First-principles data

[DFT-r2SCAN] BaCu2Ga in R-3m, rhombohedral: formation energy = -0.25 eV per atom
[anisotropic Eliashberg theory in r2SCAN] Dy3CuO in Cmcm, orthorhombic: superconducting temperature by anisotropic Eliashberg theory in r2SCAN, with any correction for spin-orbit coupling = 0.4 K
[DFT-r2SCAN] ScZr4N4(001) slab in I4/m, tetragonal: surface energy = 1.54 J/m²
[strained cells' stresses (r2SCAN)] Zn2InGaO5 in P63/mmc, hexagonal: longitudinal modulus, as AMSET was given it = 248 GPa
[DFT-r2SCAN] HgGeN2(320) slab in Pna21, orthorhombic (remark: may be polar): surface energy = 1.18 J/m²
[AMSET (on r2SCAN's bands)] BiScO4 in Cmmm, orthorhombic, wavelength: 580, thickness: 500, diameter: 5, bias: 0, gap: HSE06, bands: semilocal: mobility of electrons in the photodiode = 253.4 cm²/(V s), mobility of holes in the photodiode = 16.0 cm²/(V s)
[r2SCAN+rVV10] Li2CdGe in Fm-3m: density = 5.16 g/cm³, energy above competing phases = 67 meV/atom, cohesive energy = 2.41 eV/atom, states at Fermi level = 0.31 per eV per atom
[DFT-PBEsol] TaGe2(10-11) slab in P6222, hexagonal: surface energy = 1.64 J/m²
[DFT-HSE06] spinel ZnIn2O4 in Fd-3m: magnetic moment = 0.00 μB per atom
[DFT-r2SCAN] K2InSb in Cmcm, (111) surface: work function = 1.98 eV
[r2SCAN+rVV10] MgHg2Te3 in Cc, monoclinic: lattice thermal conductivity in its best direction at 300 K by the Boltzmann equation in r2SCAN = 0.45 W/(m K)
[DFT-r2SCAN] HfTeO5 in P21/c, monoclinic: bulk modulus = 131 GPa
[r2SCAN's bands fitted to HSE06's (with spin-orbit coupling)] Cu2BeSiTe4 in I-4, tetragonal, temperature: 300, bands: hse06, carriers: holes, doping: 19: band gap of the bands used, in HSE06 with spin-orbit coupling = 1.18 eV
[DFT-r2SCAN] Hf3Al2(210) slab in P42/mnm, tetragonal: surface energy = 2.04 J/m²
[r2SCAN+rVV10] Tl5Cd2Te5 in C2/m, monoclinic: plasma frequency along a = 2.07 eV, plasma frequency along b = 2.07 eV, plasma frequency along c = 2.42 eV, highest plasma frequency of any direction = 2.42 eV
[DFT-r2SCAN] CoTi3S6(11-26) slab in R-3, rhombohedral: work function = 5.00 eV